DFT results

formula  space group  system  method  remark  specific surface energy [J/m2]  experiment
GeSiO₄ (100)  P-42₁m, No. 113  8.7 Å film  rigid-ion Morse (force field)  -  1.86  -
Zn₂SSe (11-20)  R3m, No. 160  4.0 Å film  GGA-PBE  -  0.25  -
InAl₂GaAs₃Sb (010)  Cm, No. 8  8.3 Å film  GGA-PBEsol  -  0.63  -
beryllium telluride (110)  F-43m, No. 216  5.9 Å film  PET-OMAD-S (machine-learned potential)  -  0.53  -
TaW₂MoN₄ (11-20)  P3m1, No. 156  4.3 Å film  GGA-PBE  -  2.40  -
In₂AlPSb₂ (010)  Imm2, No. 44  6.6 Å film  MACE-MPA-0 (machine-learned potential)  -  0.46  -
PdNi₅ (001)  P2/m, No. 10  12.2 Å film  MACE-MPA-0 (machine-learned potential)  -  2.40  -
Ti₂Co₃Al₃ (11-20)  R3m, No. 160  5.5 Å film  PET-OMat-S (machine-learned potential)  -  1.35  -
TiMoN₂ (11-20)  P-6m2, No. 187  8.7 Å film  PET-MAD-S 1.6 (machine-learned potential)  -  2.29  -
gallium antimonide (100)  I-4m2, No. 119  10.9 Å film  LDA  doubtful: it includes the strain energy of another functional's geometry  0.58  -
Cd₃HgTe₄ (010)  Cm, No. 8  11.5 Å film  LDA  doubtful: it includes the strain energy of another functional's geometry  0.33  -
GaAlP₂ (11-20)  P3m1, No. 156  3.9 Å film  r²SCAN  doubtful: it includes the strain energy of another functional's geometry  0.73  -
rock-salt TiC  Fm-3m  (110) surface, 9.2 Å film  GGA-PBE  -  3.61  TiC (Fm-3m): mean surface energy 1.19 J/m² (polycrystal)
MnP-type nickel monosilicide (001)  -  11.3 Å film  LDA  -  2.35  -
bcc iron (111)  -  9.7 Å film  EAM (force field)  -  1.86  Fe (Im-3m): mean surface energy 2.17 J/m²
Ga₃P₂Sb (11-20)  P3m1, No. 156  6.0 Å film  GGA-PBEsol  -  0.67  -
LiSi2N3  Cmc21  (110) surface, 9.2 Å film  GGA-PBEsol  doubtful: it includes the strain energy of another functional's geometry  1.77  -
cubic CsO₄Cl (001)  -  12.1 Å film  revTPSS  doubtful: it includes the strain energy of another functional's geometry  0.03  -
wurtzite zinc selenide (10-10)  P6₃mc, No. 186  10.5 Å film  GGA-PBE  -  0.28  ZnSe (F-43m): surface energy 0.6 J/m² ((110) face, fracture energy, fracture experiments)
Si₅CGe₄ (11-20)  R3m, No. 160  7.5 Å film  LDA  doubtful: it includes the strain energy of another functional's geometry  0.94  -
RhCo (11-20)  P-6m2, No. 187  8.0 Å film  WC  doubtful: it includes the strain energy of another functional's geometry  2.67  -
rutile VO2  P42/mnm  (100) surface, 6.8 Å film  GGA-PBEsol  -  0.78  -
K₂Sb₂HfS₆ (10-10)  P-3, No. 147  5.9 Å film  MACE-MPA-0 (machine-learned potential)  -  0.28  -
GaAlNP (11-20)  R3m, No. 160  3.5 Å film  GGA-PBE  -  0.38  -